DFT results

- Ca₂O₆TaV(010) surface (P2₁/c), terminated by 2 O, with Ca beneath, from the bulk band edges: r2SCAN+U ionisation energy 4.84 eV
- O₄WZn₂ (C2/c), vacant O site (Va_O): HSE double acceptor level (-1/-2) above Ev 1.40 eV, double acceptor level (-1/-2) below Ec 0.47 eV